Computed values

## Ba$_2$LaNbS$_6$ (barium lanthanum niobium sulfide) (space group C2/m), (001) plane strained biaxially by +1.6%, remaining dimensions unchanged
PET-OMAD-S (machine-learned potential) results
strain energy per atom: 4.889 meV/atom
mean biaxial stress (tension positive): 1.798 GPa

## InGaO3 (space group Pnma)
r2SCAN results
ρ$_{calc}$: 7.297 g cm⁻³
mean distance to the closest neighbouring atom: 2.018 Å
lattice parameter a: 5.361 Å
b-axis lattice constant: 7.661 Å
unit-cell edge length c: 5.154 Å
average In-site bond length (6 nearest neighbors): 2.240 Å

## K$_2$BiSbS$_4$ (space group C2/m)
MS2 results
theoretical band-gap energy: 1.19 eV

## intermetallic RhCo$_4$Ni (space group P3m1)
PBE results
magnetic moment: 1.31 Bohr magnetons per atom

## Mg$_2$Be$_2$TeSe$_3$ (space group R3m)
PBE0 results
theoretical smallest valence-to-conduction band gap at the same k-point: 2.531 eV

## intermetallic Mo$_2$Ni$_3$Ag$_3$ (space group Pm)
PET-OMat-S (machine-learned potential) results
B$_0$: 138 GPa

## Janus SnSSe (space group P3m1), P3m1 order with 50% unlike pairs
r2SCAN+D3(BJ) results
lattice parameter a: 3.743 Å
unit-cell edge length c: 30.42 Å
ρ$_{calc}$: 5.169 g cm⁻³
mean distance to the closest neighbouring atom: 2.628 Å

## RbSbO$_2$ (space group C2/c)
PBEsol results
average Rb-site bond length (6 nearest neighbors): 2.981 Å

## CuCo2O3 (space group I4/mmm)
SevenNet-0 (machine-learned potential) results
remark: not the ground state; doubtful: it relaxed to a cell whose proportions differ from the given one's by over 8%
volume per atom: 9.7 Å^3/atom

## Cu$_2$InAlTe$_4$ (copper indium aluminum telluride) (space group I$\bar{4}$)
PBEsol results
direction-averaged hole mass m$_h$ (harmonic mean): 0.143 m_0

## KLaGeO$_4$ (space group P4/nmm)
PBEsol results
CBM effective mass: 0.38 m_0

## Ti2VMoS8 (space group P3m1)
optB88-vdW results
magnetic moment: 0.06 Bohr magnetons per atom